{"compound": "FeMoTe2", "space_group": "P3m1", "method": "r2SCAN+rVV10", "calculated layer band gap [eV]": 0.31, "calculated layer least direct gap [eV]": 0.43, "calculated layer band gap with spin-orbit coupling [eV]": 0.28}
{"compound": "SrTe2F10", "space_group": "C2/c", "system": "interstitial F, in the growth that favours it most", "method": "r2SCAN+rVV10 with HSE06 band edges", "formation energy with Fermi level in mid gap [eV]": 0.61}
{"compound": "(201) monoclinic Cu2SiS3 surface", "system": "top layer Cu (out of CuS), then S (out of SiS), Cu, CuS and SiS, from the bulk band edges", "method": "DFT (r2SCAN)", "ionization potential [eV]": 4.96}
{"compound": "(001) BaLa2O4 surface", "space_group": "Pnma", "system": "top layer O, then O and Ba", "method": "DFT (r2SCAN)", "surface energy [J/m²]": 0.68}